With r2SCAN meta-GGA, we obtain for a Ga atom (neighbours O at 1.84, 1.85, 1.87 and 1.87 Å; nearest metal Ga at 2.89 Å; 4.46 Å from the defect) at an O vacancy (charge +1; the missing O was bonded to 3 Ga; nearest metals Ga at 1.9 Å, Ga at 2.3 Å, Zn at 2.8 Å, Ga at 3.0 Å and Zn at 3.4 Å) in a-GaZnO (Ga:Zn = 1:1) (remark: not checked against measurements; a learned potential made the glass; this method's Ga and In couplings were 30 to 70% too small in two measured radicals; the isotropic part lacks core polarization; this form is never the stable one in HSE06) a Fermi contact term of the ⁶⁹Ga nucleus of 66.2 MHz, a ⁶⁹Ga hyperfine tensor eigenvalue closest to zero of 63.9 MHz, an intermediate-magnitude principal value of the ⁶⁹Ga hyperfine tensor of 64.0 MHz and a largest-magnitude principal component of the gallium-69 hyperfine interaction of 70.8 MHz.

Calculations on a Ga atom (neighbours O at 1.87, 1.88 and 1.90 Å; nearest metal Ga at 2.99 Å; 1.87 Å from the defect) with the most spin in its sphere at an O vacancy (charge +1; the missing O was bonded to 3 Ga; nearest metals Ga at 1.9 Å, Ga at 2.2 Å, Ga at 2.3 Å, Ga at 3.3 Å and Ga at 3.4 Å) in amorphous form of Ga$_{2}$O$_{3}$ with HSE06 on r2SCAN geometries (remark: not checked against measurements; a learned potential made the glass; this method's Ga and In couplings were 30 to 70% too small in two measured radicals; the isotropic part lacks core polarization; this form is never the stable one in HSE06) yield a Fermi contact term of the ⁶⁹Ga nucleus of 3137 MHz, a ⁶⁹Ga hyperfine tensor eigenvalue closest to zero of 3058 MHz, an intermediate-magnitude principal value of the ⁶⁹Ga hyperfine tensor of 3059 MHz and a largest-magnitude principal component of the gallium-69 hyperfine interaction of 3295 MHz.

With HSE06 on r2SCAN geometries, we obtain for a Ga atom (neighbours O at 1.91, 1.92, 1.94, 1.96 and 1.98 Å; nearest metal Ga at 2.83 Å; 4.82 Å from the defect) at an O vacancy (charge +1; the missing O was bonded to 2 Ga and 1 Zn; nearest metals Ga at 1.6 Å, Zn at 2.0 Å, Ga at 2.5 Å, Ga at 2.8 Å and Ga at 3.2 Å) in a-GaZnO (Ga:Zn = 5:1) (remark: not checked against measurements; a learned potential made the glass; this method's Ga and In couplings were 30 to 70% too small in two measured radicals; the isotropic part lacks core polarization; this form is never the stable one in HSE06) a Fermi contact term of the ⁶⁹Ga nucleus of 51.3 MHz, a ⁶⁹Ga hyperfine tensor eigenvalue closest to zero of 49.7 MHz, an intermediate-magnitude principal value of the ⁶⁹Ga hyperfine tensor of 49.7 MHz and a largest-magnitude principal component of the gallium-69 hyperfine interaction of 54.6 MHz.

Calculations on a Ga atom (neighbours O at 1.81, 1.84, 1.85 and 1.90 Å; nearest metal Zn at 3.05 Å; 3.14 Å from the defect) at interstitial H (charge 0; as H on metal; nearest metals Zn at 1.7 Å, In at 2.2 Å, Ga at 2.7 Å, Ga at 3.1 Å and Ga at 3.2 Å) in amorphous form of InGaZnO$_{4}$ with HSE06 on r2SCAN geometries (remark: a learned potential made the glass; the structure isn't a minimum in HSE06; this method's Ga and In couplings were 30 to 70% too small in two measured radicals; the isotropic part lacks core polarization; this form is never the stable one in HSE06) yield a Fermi contact term of the ⁶⁹Ga nucleus of -31.1 MHz, a ⁶⁹Ga hyperfine tensor eigenvalue closest to zero of -30.0 MHz, an intermediate-magnitude principal value of the ⁶⁹Ga hyperfine tensor of -31.4 MHz and a largest-magnitude principal component of the gallium-69 hyperfine interaction of -31.9 MHz.

Calculations on a Ga atom (neighbours O at 1.83, 1.85 and 1.90 Å; nearest metal Ga at 3.15 Å; 1.72 Å from the defect) at an O vacancy (charge +1; the missing O was bonded to 3 Ga; nearest metals Ga at 1.7 Å, Ga at 1.8 Å, Ga at 2.3 Å, Ga at 2.7 Å and Ga at 3.4 Å) in a-InGaO (In:Ga = 1:5) with r2SCAN meta-GGA (remark: not checked against measurements; a learned potential made the glass; the structure isn't a minimum in HSE06; this method's Ga and In couplings were 30 to 70% too small in two measured radicals; the isotropic part lacks core polarization; this form is never the stable one in HSE06) yield a Fermi contact term of the ⁶⁹Ga nucleus of 759 MHz, a ⁶⁹Ga hyperfine tensor eigenvalue closest to zero of 718 MHz, an intermediate-magnitude principal value of the ⁶⁹Ga hyperfine tensor of 721 MHz and a largest-magnitude principal component of the gallium-69 hyperfine interaction of 839 MHz.

With r2SCAN meta-GGA, we obtain for a Ga atom (neighbours O at 1.83, 1.87, 1.89 and 1.96 Å; nearest metal Zn at 2.76 Å; 1.63 Å from the defect) at an O vacancy (charge +1; the missing O was bonded to 3 Ga; nearest metals Ga at 1.6 Å, Ga at 1.8 Å, Ga at 1.9 Å, Ga at 3.3 Å and Zn at 3.5 Å) in a-GaZnO (Ga:Zn = 2:1) (remark: not checked against measurements; a learned potential made the glass; it may ionize in a larger cell; this method's Ga and In couplings were 30 to 70% too small in two measured radicals; the isotropic part lacks core polarization; this form is never the stable one in HSE06) a Fermi contact term of the ⁶⁹Ga nucleus of 467 MHz, a ⁶⁹Ga hyperfine tensor eigenvalue closest to zero of 447 MHz, an intermediate-magnitude principal value of the ⁶⁹Ga hyperfine tensor of 450 MHz and a largest-magnitude principal component of the gallium-69 hyperfine interaction of 504 MHz.

Calculations on a Ga atom (neighbours O at 1.80, 1.83, 1.87 and 1.96 Å; nearest metal Ga at 2.96 Å; 2.59 Å from the defect) at interstitial H (charge 0; as H on metal; nearest metals Zn at 1.6 Å, Ga at 2.6 Å, Zn at 3.2 Å, Ga at 3.4 Å and In at 3.4 Å) in In-Ga-Zn oxide (amorphous, 1:2:1 metal atomic ratio) with LAK on r2SCAN geometries (remark: a learned potential made the glass; the structure isn't a minimum in HSE06; the isotropic part lacks core polarization; this form is never the stable one in HSE06) yield a Fermi contact term of the ⁶⁹Ga nucleus of -19.3 MHz, a ⁶⁹Ga hyperfine tensor eigenvalue closest to zero of -18.7 MHz, an intermediate-magnitude principal value of the ⁶⁹Ga hyperfine tensor of -19.2 MHz and a largest-magnitude principal component of the gallium-69 hyperfine interaction of -19.9 MHz.